First-principles data

fluorine-functionalized amorphous HfO₂ at a coverage of 6.7 F/nm², reaction F* + HfCl4 → Cl* + HfFCl3, surface cell area 1.19 nm²; HSE06-D3(BJ)//r2SCAN+rVV10 (remark: not checked against measurements; one patch of a glass that a learned potential made; the slab has a lower form); reaction energy (from the separated reactants to the adsorbed products): -1.92 eV; reaction energy (from the separated reactants to the separated products): 0.02 eV; desorption energy of the gaseous product: 1.94 eV
bare TiN(100), reaction Co(CO)3(NO) → Co(CO)3* + NO*, 1.16 nm² cell; optB88-vdW//r2SCAN+rVV10 (remark: not checked against measurements); reaction energy (from the separated reactants to the adsorbed products, with the surface annealed): -2.57 eV